Relaxed structures from a DFT study of an adlayer of CN on Al-terminated D023-ZrAl3(110)

They can include metastable forms and reference structures, such as a clean host or a free molecule. Learned potentials proposed many of the starting structures, and made any amorphous part.

A slab (Al66CNZr18), relaxed in rev-vdW-DF2 with the first 48 atoms held:
86
Lattice="12.1265 0 0 -0.2084 12.1247 0 0 0 25" pbc="T T F"
Al 6.063 0 6
Al 0.993 1.01 6
Al 8.05 2.021 6
Al 2.979 3.031 6
Al 10.036 4.042 6
Al 4.966 5.052 6
Al -0.104 6.062 6
Al 6.952 7.073 6
Al 1.882 8.083 6
Al 8.938 9.094 6
Al 3.869 10.104 6
Al 10.925 11.114 6
Al 3.529 0.505 7.417
Zr 10.662 1.439 7.417
Zr 5.437 2.602 7.417
Al 0.444 3.537 7.417
Al 7.502 4.546 7.417
Zr 2.508 5.481 7.417
Zr 9.41 6.644 7.417
Al 4.416 7.579 7.417
Al 11.474 8.588 7.417
Zr 6.481 9.523 7.417
Zr 1.256 10.685 7.417
Al 8.389 11.62 7.417
Al 6.063 0 8.834
Al 0.993 1.01 8.834
Al 8.05 2.021 8.834
Al 2.979 3.031 8.834
Al 10.036 4.042 8.834
Al 4.966 5.052 8.834
Al -0.104 6.062 8.834
Al 6.952 7.073 8.834
Al 1.882 8.083 8.834
Al 8.938 9.094 8.834
Al 3.869 10.104 8.834
Al 10.925 11.114 8.834
Zr 3.451 0.581 10.25
Al 10.584 1.516 10.25
Al 5.515 2.525 10.25
Zr 0.522 3.46 10.25
Zr 7.423 4.623 10.25
Al 2.43 5.558 10.25
Al 9.488 6.567 10.25
Zr 4.495 7.502 10.25
Zr 11.396 8.665 10.25
Al 6.403 9.599 10.25
Al 1.334 10.608 10.25
Zr 8.467 11.543 10.25
Al 6.058 0.004 11.587
Al 8.049 2.021 11.582
Al 10.04 4.039 11.584
Al -0.1 6.057 11.587
Al 1.882 8.082 11.582
Al 3.866 10.108 11.584
Al 1.002 1.02 11.712
Al 2.968 3.02 11.715
Al 4.979 5.065 11.72
Al 6.941 7.061 11.721
Al 8.95 9.105 11.72
Al 10.909 11.099 11.727
Zr 10.644 1.446 13.042
Zr 5.451 2.601 13.045
Zr 2.506 5.495 13.045
Zr 9.429 6.629 13.048
Zr 6.466 9.541 13.048
Zr 1.263 10.667 13.042
Al 3.427 0.61 13.373
Al 0.551 3.437 13.373
Al 7.458 4.605 13.409
Al 4.476 7.536 13.409
Al 11.415 8.637 13.411
Al 8.44 11.562 13.411
Al 6.049 0.013 14.24
Al 8.048 2.022 14.229
Al 10.055 4.035 14.236
Al -0.091 6.049 14.24
Al 1.884 8.082 14.229
Al 3.861 10.123 14.236
Al 5.019 5.106 14.53
Al 6.955 7.076 14.528
Al 8.941 9.096 14.53
Al 10.883 11.072 14.542
Al 0.844 0.859 14.616
Al 3.126 3.181 14.659
C 1.79 1.821 16.098
N 2.566 2.611 16.529

A slab (Al66CNZr18), relaxed in rev-vdW-DF2 with the first 48 atoms held:
86
Lattice="12.1265 0 0 -0.2084 12.1247 0 0 0 25" pbc="T T F"
Al 6.063 0 6
Al 0.993 1.01 6
Al 8.05 2.021 6
Al 2.979 3.031 6
Al 10.036 4.042 6
Al 4.966 5.052 6
Al -0.104 6.062 6
Al 6.952 7.073 6
Al 1.882 8.083 6
Al 8.938 9.094 6
Al 3.869 10.104 6
Al 10.925 11.114 6
Al 3.529 0.505 7.417
Zr 10.662 1.439 7.417
Zr 5.437 2.602 7.417
Al 0.444 3.537 7.417
Al 7.502 4.546 7.417
Zr 2.508 5.481 7.417
Zr 9.41 6.644 7.417
Al 4.416 7.579 7.417
Al 11.474 8.588 7.417
Zr 6.481 9.523 7.417
Zr 1.256 10.685 7.417
Al 8.389 11.62 7.417
Al 6.063 0 8.834
Al 0.993 1.01 8.834
Al 8.05 2.021 8.834
Al 2.979 3.031 8.834
Al 10.036 4.042 8.834
Al 4.966 5.052 8.834
Al -0.104 6.062 8.834
Al 6.952 7.073 8.834
Al 1.882 8.083 8.834
Al 8.938 9.094 8.834
Al 3.869 10.104 8.834
Al 10.925 11.114 8.834
Zr 3.451 0.581 10.25
Al 10.584 1.516 10.25
Al 5.515 2.525 10.25
Zr 0.522 3.46 10.25
Zr 7.423 4.623 10.25
Al 2.43 5.558 10.25
Al 9.488 6.567 10.25
Zr 4.495 7.502 10.25
Zr 11.396 8.665 10.25
Al 6.403 9.599 10.25
Al 1.334 10.608 10.25
Zr 8.467 11.543 10.25
Al 6.068 0.004 11.585
Al 8.067 2.022 11.587
Al 10.035 4.024 11.587
Al 12.019 6.058 11.585
Al 1.893 8.08 11.64
Al 3.872 10.094 11.64
Al 1.022 1.042 11.739
Al 2.976 3.04 11.715
Al 4.963 5.086 11.728
Al 6.918 7.075 11.728
Al 8.93 9.096 11.715
Al 10.894 11.085 11.739
Zr 1.277 10.665 12.95
Zr 5.479 2.631 13.032
Zr 9.381 6.601 13.032
Zr 10.716 1.386 13.127
Zr 2.478 5.507 13.093
Zr 6.455 9.553 13.093
Al 3.524 0.605 13.254
Al 11.373 8.591 13.255
Al 0.53 3.454 13.45
Al 7.428 4.618 13.449
Al 4.38 7.615 13.449
Al 8.474 11.535 13.45
Al 6.077 0.059 14.248
Al 8.082 2.016 14.242
Al 10.041 4.009 14.242
Al 11.964 6.047 14.248
Al 1.73 8.125 14.44
Al 3.824 10.255 14.44
Al 3.004 2.993 14.534
Al 4.961 5.095 14.548
Al 6.909 7.076 14.548
Al 8.976 9.069 14.534
Al 1.107 0.832 14.695
Al 11.104 11.004 14.694
C 1.916 10.036 15.13
N 0.94 10.996 15.215

A slab (Al66CNZr18), relaxed in rev-vdW-DF2 with the first 48 atoms held:
86
Lattice="12.1265 0 0 -0.2084 12.1247 0 0 0 25" pbc="T T F"
Al 6.063 0 6
Al 0.993 1.01 6
Al 8.05 2.021 6
Al 2.979 3.031 6
Al 10.036 4.042 6
Al 4.966 5.052 6
Al -0.104 6.062 6
Al 6.952 7.073 6
Al 1.882 8.083 6
Al 8.938 9.094 6
Al 3.869 10.104 6
Al 10.925 11.114 6
Al 3.529 0.505 7.417
Zr 10.662 1.439 7.417
Zr 5.437 2.602 7.417
Al 0.444 3.537 7.417
Al 7.502 4.546 7.417
Zr 2.508 5.481 7.417
Zr 9.41 6.644 7.417
Al 4.416 7.579 7.417
Al 11.474 8.588 7.417
Zr 6.481 9.523 7.417
Zr 1.256 10.685 7.417
Al 8.389 11.62 7.417
Al 6.063 0 8.834
Al 0.993 1.01 8.834
Al 8.05 2.021 8.834
Al 2.979 3.031 8.834
Al 10.036 4.042 8.834
Al 4.966 5.052 8.834
Al -0.104 6.062 8.834
Al 6.952 7.073 8.834
Al 1.882 8.083 8.834
Al 8.938 9.094 8.834
Al 3.869 10.104 8.834
Al 10.925 11.114 8.834
Zr 3.451 0.581 10.25
Al 10.584 1.516 10.25
Al 5.515 2.525 10.25
Zr 0.522 3.46 10.25
Zr 7.423 4.623 10.25
Al 2.43 5.558 10.25
Al 9.488 6.567 10.25
Zr 4.495 7.502 10.25
Zr 11.396 8.665 10.25
Al 6.403 9.599 10.25
Al 1.334 10.608 10.25
Zr 8.467 11.543 10.25
Al 6.071 0.001 11.596
Al 8.042 2.039 11.623
Al 10.018 4.049 11.623
Al 12.021 6.055 11.596
Al 1.886 8.095 11.588
Al 3.857 10.1 11.588
Al 1.025 1.039 11.739
Al 2.991 3.029 11.712
Al 4.997 5.055 11.73
Al 6.95 7.041 11.73
Al 8.941 9.082 11.712
Al 10.896 11.082 11.739
Zr 10.644 1.457 12.948
Zr 2.532 5.522 13.037
Zr 6.44 9.498 13.037
Zr 5.458 2.582 13.091
Zr 9.43 6.623 13.091
Zr 1.198 10.742 13.126
Al 0.529 3.549 13.251
Al 8.379 11.535 13.251
Al 7.527 4.521 13.448
Al 3.435 0.602 13.451
Al 4.488 7.508 13.451
Al 11.375 8.68 13.452
Al 1.87 8.118 14.247
Al 3.833 10.115 14.248
Al -0.058 6.081 14.257
Al 5.837 12.077 14.257
Al 8.105 1.868 14.368
Al 10.19 3.988 14.368
Al 2.942 3.056 14.541
Al 8.912 9.13 14.541
Al 5.004 5.051 14.554
Al 6.954 7.034 14.554
Al 0.817 1.112 14.756
Al 10.82 11.288 14.755
N 9.924 2.165 15.092
C 10.899 1.206 15.212

A slab (Al66CNZr18), relaxed in rev-vdW-DF2 with the first 48 atoms held:
86
Lattice="12.1265 0 0 -0.2084 12.1247 0 0 0 25" pbc="T T F"
Al 6.063 0 6
Al 0.993 1.01 6
Al 8.05 2.021 6
Al 2.979 3.031 6
Al 10.036 4.042 6
Al 4.966 5.052 6
Al -0.104 6.062 6
Al 6.952 7.073 6
Al 1.882 8.083 6
Al 8.938 9.094 6
Al 3.869 10.104 6
Al 10.925 11.114 6
Al 3.529 0.505 7.417
Zr 10.662 1.439 7.417
Zr 5.437 2.602 7.417
Al 0.444 3.537 7.417
Al 7.502 4.546 7.417
Zr 2.508 5.481 7.417
Zr 9.41 6.644 7.417
Al 4.416 7.579 7.417
Al 11.474 8.588 7.417
Zr 6.481 9.523 7.417
Zr 1.256 10.685 7.417
Al 8.389 11.62 7.417
Al 6.063 0 8.834
Al 0.993 1.01 8.834
Al 8.05 2.021 8.834
Al 2.979 3.031 8.834
Al 10.036 4.042 8.834
Al 4.966 5.052 8.834
Al -0.104 6.062 8.834
Al 6.952 7.073 8.834
Al 1.882 8.083 8.834
Al 8.938 9.094 8.834
Al 3.869 10.104 8.834
Al 10.925 11.114 8.834
Zr 3.451 0.581 10.25
Al 10.584 1.516 10.25
Al 5.515 2.525 10.25
Zr 0.522 3.46 10.25
Zr 7.423 4.623 10.25
Al 2.43 5.558 10.25
Al 9.488 6.567 10.25
Zr 4.495 7.502 10.25
Zr 11.396 8.665 10.25
Al 6.403 9.599 10.25
Al 1.334 10.608 10.25
Zr 8.467 11.543 10.25
Al 6.075 0.004 11.587
Al 8.057 2.029 11.587
Al 10.035 4.043 11.588
Al -0.105 6.071 11.574
Al 1.885 8.101 11.625
Al 3.867 10.105 11.561
Al 1.012 1.008 11.723
Al 2.962 3.021 11.728
Al 4.977 5.067 11.724
Al 6.935 7.057 11.718
Al 8.939 9.085 11.681
Al 10.914 11.083 11.772
Zr 9.403 6.625 13.046
Zr 6.5 9.536 13.043
Zr 10.685 1.449 13.09
Zr 5.454 2.599 13.055
Zr 2.492 5.519 13.055
Zr 1.257 10.672 13.12
Al 11.41 8.55 13.159
Al 0.502 3.525 13.352
Al 7.43 4.614 13.417
Al 4.499 7.54 13.418
Al 8.416 11.591 13.358
Al 3.443 0.603 13.473
Al 6.07 0.021 14.246
Al 8.058 2.043 14.25
Al 10.031 4.04 14.247
Al 12.007 6.032 14.235
Al 3.955 10.144 14.193
Al 1.935 8.014 14.35
Al 0.982 1.158 14.535
Al 2.979 3.083 14.545
Al 4.971 5.076 14.547
Al 9.002 9.13 14.498
Al 6.956 7.07 14.554
Al 10.85 11.21 14.691
C 0.979 9.413 15.324
N 0.284 10.405 15.486

A slab (Al66CNZr18), relaxed in rev-vdW-DF2 with the first 48 atoms held:
86
Lattice="12.1265 0 0 -0.2084 12.1247 0 0 0 25" pbc="T T F"
Al 6.063 0 6
Al 0.993 1.01 6
Al 8.05 2.021 6
Al 2.979 3.031 6
Al 10.036 4.042 6
Al 4.966 5.052 6
Al -0.104 6.062 6
Al 6.952 7.073 6
Al 1.882 8.083 6
Al 8.938 9.094 6
Al 3.869 10.104 6
Al 10.925 11.114 6
Al 3.529 0.505 7.417
Zr 10.662 1.439 7.417
Zr 5.437 2.602 7.417
Al 0.444 3.537 7.417
Al 7.502 4.546 7.417
Zr 2.508 5.481 7.417
Zr 9.41 6.644 7.417
Al 4.416 7.579 7.417
Al 11.474 8.588 7.417
Zr 6.481 9.523 7.417
Zr 1.256 10.685 7.417
Al 8.389 11.62 7.417
Al 6.063 0 8.834
Al 0.993 1.01 8.834
Al 8.05 2.021 8.834
Al 2.979 3.031 8.834
Al 10.036 4.042 8.834
Al 4.966 5.052 8.834
Al -0.104 6.062 8.834
Al 6.952 7.073 8.834
Al 1.882 8.083 8.834
Al 8.938 9.094 8.834
Al 3.869 10.104 8.834
Al 10.925 11.114 8.834
Zr 3.451 0.581 10.25
Al 10.584 1.516 10.25
Al 5.515 2.525 10.25
Zr 0.522 3.46 10.25
Zr 7.423 4.623 10.25
Al 2.43 5.558 10.25
Al 9.488 6.567 10.25
Zr 4.495 7.502 10.25
Zr 11.396 8.665 10.25
Al 6.403 9.599 10.25
Al 1.334 10.608 10.25
Zr 8.467 11.543 10.25
Al 6.066 -0.001 11.588
Al 8.053 2.038 11.611
Al 10.018 4.035 11.626
Al 12.021 6.056 11.585
Al 1.881 8.082 11.583
Al 3.871 10.104 11.582
Al 0.998 1.024 11.717
Al 2.963 3.02 11.709
Al 4.985 5.062 11.715
Al 6.943 7.054 11.715
Al 8.95 9.109 11.709
Al 10.914 11.111 11.717
Zr 10.654 1.447 13.027
Zr 5.424 2.587 13.037
Zr 2.518 5.486 13.047
Zr 9.427 6.659 13.037
Zr 6.477 9.512 13.046
Zr 1.269 10.675 13.043
Al 7.506 4.549 13.316
Al 3.45 0.562 13.421
Al 0.502 3.483 13.421
Al 4.503 7.495 13.438
Al 11.415 8.672 13.42
Al 8.45 11.55 13.422
Al -0.057 6.124 14.229
Al 1.9 8.089 14.232
Al 3.869 10.091 14.231
Al 5.812 12.084 14.236
Al 7.914 1.902 14.326
Al 10.154 4.19 14.379
Al 0.983 1.018 14.533
Al 2.968 3.018 14.53
Al 5.028 5.034 14.536
Al 6.975 7.011 14.539
Al 8.952 9.1 14.534
Al 10.92 11.126 14.535
C 8.944 2.774 15.828
N 9.707 3.562 16.29

A slab (Al66C4N4Zr18), relaxed in rev-vdW-DF2 with the first 48 atoms held:
92
Lattice="12.1265 0 0 -0.2084 12.1247 0 0 0 25" pbc="T T F"
Al 6.063 0 6
Al 0.993 1.01 6
Al 8.05 2.021 6
Al 2.979 3.031 6
Al 10.036 4.042 6
Al 4.966 5.052 6
Al -0.104 6.062 6
Al 6.952 7.073 6
Al 1.882 8.083 6
Al 8.938 9.094 6
Al 3.869 10.104 6
Al 10.925 11.114 6
Al 3.529 0.505 7.417
Zr 10.662 1.439 7.417
Zr 5.437 2.602 7.417
Al 0.444 3.537 7.417
Al 7.502 4.546 7.417
Zr 2.508 5.481 7.417
Zr 9.41 6.644 7.417
Al 4.416 7.579 7.417
Al 11.474 8.588 7.417
Zr 6.481 9.523 7.417
Zr 1.256 10.685 7.417
Al 8.389 11.62 7.417
Al 6.063 0 8.834
Al 0.993 1.01 8.834
Al 8.05 2.021 8.834
Al 2.979 3.031 8.834
Al 10.036 4.042 8.834
Al 4.966 5.052 8.834
Al -0.104 6.062 8.834
Al 6.952 7.073 8.834
Al 1.882 8.083 8.834
Al 8.938 9.094 8.834
Al 3.869 10.104 8.834
Al 10.925 11.114 8.834
Zr 3.451 0.581 10.25
Al 10.584 1.516 10.25
Al 5.515 2.525 10.25
Zr 0.522 3.46 10.25
Zr 7.423 4.623 10.25
Al 2.43 5.558 10.25
Al 9.488 6.567 10.25
Zr 4.495 7.502 10.25
Zr 11.396 8.665 10.25
Al 6.403 9.599 10.25
Al 1.334 10.608 10.25
Zr 8.467 11.543 10.25
Al 8.065 2.004 11.639
Al 10.056 4.032 11.63
Al 3.873 10.089 11.638
Al 5.88 12.113 11.638
Al 0.995 1.042 11.743
Al -0.095 6.06 11.656
Al 6.917 7.068 11.746
Al 1.89 8.079 11.66
Al 8.934 9.126 11.744
Al 2.942 3.033 11.767
Al 4.962 5.089 11.761
Al 10.88 11.116 11.756
Zr 5.475 2.57 12.948
Zr 9.428 6.608 12.967
Zr 1.265 10.675 12.989
Al 3.567 0.499 13.078
Al 7.497 4.522 13.088
Al 11.439 8.604 13.134
Zr 10.71 1.416 13.215
Zr 2.522 5.474 13.217
Zr 6.503 9.482 13.211
Al 0.397 3.61 13.394
Al 4.343 7.63 13.401
Al 8.365 11.643 13.383
Al 9.926 4.031 14.439
Al 5.956 0.039 14.45
Al 8.017 2.121 14.451
Al 11.93 6.197 14.5
Al 1.729 8.18 14.502
Al 3.869 10.22 14.45
Al 1.351 0.99 14.708
Al 3.17 2.954 14.748
Al 5.079 4.883 14.734
Al 7.013 6.784 14.738
Al 8.773 8.726 14.812
Al 11.303 11.454 15.015
C 6.108 1.952 15.108
C 10.016 5.918 15.133
C 1.987 10.094 15.142
N 5.126 2.922 15.174
N 8.964 6.811 15.177
N 1.069 11.129 15.188
C 9.912 9.681 16.146
N 10.551 10.565 16.598

A slab (Al66C4N4Zr18), relaxed in rev-vdW-DF2 with the first 48 atoms held:
92
Lattice="12.1265 0 0 -0.2084 12.1247 0 0 0 25" pbc="T T F"
Al 6.063 0 6
Al 0.993 1.01 6
Al 8.05 2.021 6
Al 2.979 3.031 6
Al 10.036 4.042 6
Al 4.966 5.052 6
Al -0.104 6.062 6
Al 6.952 7.073 6
Al 1.882 8.083 6
Al 8.938 9.094 6
Al 3.869 10.104 6
Al 10.925 11.114 6
Al 3.529 0.505 7.417
Zr 10.662 1.439 7.417
Zr 5.437 2.602 7.417
Al 0.444 3.537 7.417
Al 7.502 4.546 7.417
Zr 2.508 5.481 7.417
Zr 9.41 6.644 7.417
Al 4.416 7.579 7.417
Al 11.474 8.588 7.417
Zr 6.481 9.523 7.417
Zr 1.256 10.685 7.417
Al 8.389 11.62 7.417
Al 6.063 0 8.834
Al 0.993 1.01 8.834
Al 8.05 2.021 8.834
Al 2.979 3.031 8.834
Al 10.036 4.042 8.834
Al 4.966 5.052 8.834
Al -0.104 6.062 8.834
Al 6.952 7.073 8.834
Al 1.882 8.083 8.834
Al 8.938 9.094 8.834
Al 3.869 10.104 8.834
Al 10.925 11.114 8.834
Zr 3.451 0.581 10.25
Al 10.584 1.516 10.25
Al 5.515 2.525 10.25
Zr 0.522 3.46 10.25
Zr 7.423 4.623 10.25
Al 2.43 5.558 10.25
Al 9.488 6.567 10.25
Zr 4.495 7.502 10.25
Zr 11.396 8.665 10.25
Al 6.403 9.599 10.25
Al 1.334 10.608 10.25
Zr 8.467 11.543 10.25
Al 8.056 2.009 11.648
Al 10.037 4.024 11.638
Al -0.103 6.032 11.644
Al 3.874 10.14 11.618
Al 6.081 -0.001 11.657
Al 2.944 3.029 11.747
Al 4.98 5.09 11.743
Al 1.847 8.045 11.657
Al 0.995 1.041 11.777
Al 6.916 7.076 11.761
Al 8.936 9.138 11.762
Al 10.89 11.117 11.767
Zr 9.428 6.617 12.947
Zr 5.442 2.599 12.97
Zr 1.292 10.626 12.974
Al 3.507 0.51 13.103
Al 7.502 4.562 13.102
Zr 10.665 1.431 13.218
Zr 2.54 5.434 13.162
Al 4.229 7.877 13.168
Al 11.394 8.632 13.154
Zr 6.503 9.511 13.225
Al 0.388 3.589 13.432
Al 8.34 11.669 13.457
Al 11.932 6.21 14.433
Al 5.921 0.077 14.48
Al 7.961 2.161 14.479
Al 9.897 4.097 14.457
Al 3.797 10.3 14.496
Al 1.069 0.856 14.744
Al 3.116 2.72 14.699
Al 1.652 8.144 14.659
Al 9.074 8.946 14.732
Al 11.055 11.003 14.727
Al 7.129 6.981 14.75
Al 5.361 4.857 14.883
C 3.159 6.889 14.975
C 6.046 1.982 15.134
C 10.042 6.002 15.129
N 5.047 2.967 15.224
N 3.745 5.793 15.199
N 9.068 6.967 15.188
C 1.888 10.088 15.188
N 0.896 11.041 15.19

A slab (Al66C4N4Zr18), relaxed in rev-vdW-DF2 with the first 48 atoms held:
92
Lattice="12.1265 0 0 -0.2084 12.1247 0 0 0 25" pbc="T T F"
Al 6.063 0 6
Al 0.993 1.01 6
Al 8.05 2.021 6
Al 2.979 3.031 6
Al 10.036 4.042 6
Al 4.966 5.052 6
Al -0.104 6.062 6
Al 6.952 7.073 6
Al 1.882 8.083 6
Al 8.938 9.094 6
Al 3.869 10.104 6
Al 10.925 11.114 6
Al 3.529 0.505 7.417
Zr 10.662 1.439 7.417
Zr 5.437 2.602 7.417
Al 0.444 3.537 7.417
Al 7.502 4.546 7.417
Zr 2.508 5.481 7.417
Zr 9.41 6.644 7.417
Al 4.416 7.579 7.417
Al 11.474 8.588 7.417
Zr 6.481 9.523 7.417
Zr 1.256 10.685 7.417
Al 8.389 11.62 7.417
Al 6.063 0 8.834
Al 0.993 1.01 8.834
Al 8.05 2.021 8.834
Al 2.979 3.031 8.834
Al 10.036 4.042 8.834
Al 4.966 5.052 8.834
Al -0.104 6.062 8.834
Al 6.952 7.073 8.834
Al 1.882 8.083 8.834
Al 8.938 9.094 8.834
Al 3.869 10.104 8.834
Al 10.925 11.114 8.834
Zr 3.451 0.581 10.25
Al 10.584 1.516 10.25
Al 5.515 2.525 10.25
Zr 0.522 3.46 10.25
Zr 7.423 4.623 10.25
Al 2.43 5.558 10.25
Al 9.488 6.567 10.25
Zr 4.495 7.502 10.25
Zr 11.396 8.665 10.25
Al 6.403 9.599 10.25
Al 1.334 10.608 10.25
Zr 8.467 11.543 10.25
Al 8.066 2.024 11.594
Al 12.007 6.032 11.633
Al 1.917 8.095 11.627
Al 5.858 12.11 11.594
Al 1 1.058 11.733
Al 2.953 3.045 11.714
Al 10.046 4.021 11.659
Al 4.946 5.07 11.704
Al 6.897 7.062 11.746
Al 8.947 9.104 11.736
Al 3.895 10.101 11.656
Al 10.911 11.102 11.741
Zr 5.447 2.587 13.012
Zr 9.387 6.591 12.973
Zr 1.317 10.695 12.96
Zr 2.457 5.53 13.086
Al 11.513 8.552 13.073
Zr 10.71 1.395 13.182
Al 7.38 4.572 13.247
Zr 6.536 9.479 13.188
Al 3.479 0.645 13.264
Al 0.46 3.536 13.396
Al 4.411 7.578 13.39
Al 8.461 11.555 13.419
Al 6.058 0.028 14.262
Al 8.025 2.02 14.264
Al 12.012 6.151 14.428
Al 1.797 8.095 14.425
Al 9.888 4.073 14.461
Al 4.889 4.961 14.542
Al 3.841 10.249 14.461
Al 3.064 3.132 14.604
Al 9.218 8.977 14.688
Al 11.073 10.897 14.711
Al 0.924 0.706 14.805
Al 7.278 7.268 14.965
C 10.137 5.995 15.115
C 1.919 9.978 15.111
N 9.203 7.011 15.189
N 0.885 10.89 15.182
C 5.787 5.786 16.118
C 1.967 1.744 16.168
N 2.637 2.642 16.554
N 6.503 6.564 16.659

A slab (Al66C4N4Zr18), relaxed in rev-vdW-DF2 with the first 48 atoms held:
92
Lattice="12.1265 0 0 -0.2084 12.1247 0 0 0 25" pbc="T T F"
Al 6.063 0 6
Al 0.993 1.01 6
Al 8.05 2.021 6
Al 2.979 3.031 6
Al 10.036 4.042 6
Al 4.966 5.052 6
Al -0.104 6.062 6
Al 6.952 7.073 6
Al 1.882 8.083 6
Al 8.938 9.094 6
Al 3.869 10.104 6
Al 10.925 11.114 6
Al 3.529 0.505 7.417
Zr 10.662 1.439 7.417
Zr 5.437 2.602 7.417
Al 0.444 3.537 7.417
Al 7.502 4.546 7.417
Zr 2.508 5.481 7.417
Zr 9.41 6.644 7.417
Al 4.416 7.579 7.417
Al 11.474 8.588 7.417
Zr 6.481 9.523 7.417
Zr 1.256 10.685 7.417
Al 8.389 11.62 7.417
Al 6.063 0 8.834
Al 0.993 1.01 8.834
Al 8.05 2.021 8.834
Al 2.979 3.031 8.834
Al 10.036 4.042 8.834
Al 4.966 5.052 8.834
Al -0.104 6.062 8.834
Al 6.952 7.073 8.834
Al 1.882 8.083 8.834
Al 8.938 9.094 8.834
Al 3.869 10.104 8.834
Al 10.925 11.114 8.834
Zr 3.451 0.581 10.25
Al 10.584 1.516 10.25
Al 5.515 2.525 10.25
Zr 0.522 3.46 10.25
Zr 7.423 4.623 10.25
Al 2.43 5.558 10.25
Al 9.488 6.567 10.25
Zr 4.495 7.502 10.25
Zr 11.396 8.665 10.25
Al 6.403 9.599 10.25
Al 1.334 10.608 10.25
Zr 8.467 11.543 10.25
Al 8.05 2.013 11.64
Al -0.097 6.077 11.641
Al 1.892 8.08 11.648
Al 3.877 10.092 11.649
Al 5.859 12.108 11.641
Al 0.999 1.051 11.75
Al 2.961 3.037 11.745
Al 10.022 4.021 11.668
Al 4.971 5.103 11.76
Al 6.921 7.079 11.762
Al 8.941 9.123 11.772
Al 10.896 11.113 11.752
Zr 5.465 2.588 12.945
Zr 9.447 6.598 12.962
Zr 1.277 10.67 12.965
Al 3.527 0.537 13.107
Zr 10.643 1.413 13.125
Al 7.432 4.597 13.137
Al 11.453 8.606 13.112
Zr 2.543 5.483 13.212
Zr 6.496 9.51 13.218
Al 0.43 3.701 13.266
Al 8.306 11.685 13.407
Al 4.385 7.628 13.453
Al 5.922 0.058 14.464
Al 7.949 2.171 14.458
Al 11.964 6.255 14.466
Al 1.752 8.154 14.475
Al 3.8 10.234 14.477
Al 9.774 4.082 14.65
Al 3.166 2.998 14.719
Al 5.128 4.926 14.734
Al 7.105 6.957 14.739
Al 9.042 8.932 14.745
Al 11.086 10.86 14.715
N 11.374 3.014 14.792
Al 1.474 0.789 14.863
C 11.994 1.886 14.929
C 6.053 1.97 15.124
C 1.887 10.056 15.131
N 5.091 2.946 15.188
C 10.059 6.002 15.172
N 9.081 6.979 15.18
N 0.893 11.043 15.225

A slab (Al66C6N6Zr18), relaxed in rev-vdW-DF2 with the first 48 atoms held:
96
Lattice="12.1265 0 0 -0.2084 12.1247 0 0 0 25" pbc="T T F"
Al 6.063 0 6
Al 0.993 1.01 6
Al 8.05 2.021 6
Al 2.979 3.031 6
Al 10.036 4.042 6
Al 4.966 5.052 6
Al -0.104 6.062 6
Al 6.952 7.073 6
Al 1.882 8.083 6
Al 8.938 9.094 6
Al 3.869 10.104 6
Al 10.925 11.114 6
Al 3.529 0.505 7.417
Zr 10.662 1.439 7.417
Zr 5.437 2.602 7.417
Al 0.444 3.537 7.417
Al 7.502 4.546 7.417
Zr 2.508 5.481 7.417
Zr 9.41 6.644 7.417
Al 4.416 7.579 7.417
Al 11.474 8.588 7.417
Zr 6.481 9.523 7.417
Zr 1.256 10.685 7.417
Al 8.389 11.62 7.417
Al 6.063 0 8.834
Al 0.993 1.01 8.834
Al 8.05 2.021 8.834
Al 2.979 3.031 8.834
Al 10.036 4.042 8.834
Al 4.966 5.052 8.834
Al -0.104 6.062 8.834
Al 6.952 7.073 8.834
Al 1.882 8.083 8.834
Al 8.938 9.094 8.834
Al 3.869 10.104 8.834
Al 10.925 11.114 8.834
Zr 3.451 0.581 10.25
Al 10.584 1.516 10.25
Al 5.515 2.525 10.25
Zr 0.522 3.46 10.25
Zr 7.423 4.623 10.25
Al 2.43 5.558 10.25
Al 9.488 6.567 10.25
Zr 4.495 7.502 10.25
Zr 11.396 8.665 10.25
Al 6.403 9.599 10.25
Al 1.334 10.608 10.25
Zr 8.467 11.543 10.25
Al 6.046 0.005 11.604
Al 8.046 2.035 11.603
Al 1.003 1.036 11.723
Al 10.038 4.037 11.676
Al 12.01 6.069 11.68
Al 6.928 7.065 11.718
Al 1.872 8.093 11.679
Al 3.875 10.1 11.673
Al 2.95 3.025 11.764
Al 4.972 5.082 11.766
Al 8.945 9.128 11.8
Al 10.894 11.11 11.79
Zr 5.472 2.568 12.958
Zr 9.4 6.599 13.043
Zr 1.308 10.69 13.037
Al 3.567 0.517 13.058
Zr 10.626 1.434 13.079
Al 7.492 4.508 13.057
Al 11.464 8.601 13.124
Zr 6.487 9.556 13.088
Zr 2.516 5.469 13.247
Al 8.179 11.828 13.219
Al 4.305 7.556 13.339
Al 0.461 3.643 13.35
Al 5.907 0.09 14.508
Al 7.953 2.18 14.507
Al 11.911 6.273 14.521
Al 1.67 8.184 14.52
Al 9.912 3.897 14.732
Al 4.011 10.226 14.729
N 11.515 2.76 14.755
Al 3.167 2.997 14.772
Al 4.994 4.862 14.774
N 5.163 8.635 14.751
Al 11.435 11.584 14.911
C 11.973 1.484 14.951
C 6.442 8.197 14.953
Al 8.454 8.574 14.965
Al 1.799 0.881 15.087
C 6.061 1.987 15.138
Al 7.093 6.257 15.085
N 5.082 2.947 15.175
C 10.062 5.858 15.196
C 2.05 10.042 15.189
N 8.941 6.712 15.293
N 1.18 11.149 15.286
C 10.253 10.434 16.025
N 9.398 9.656 16.234
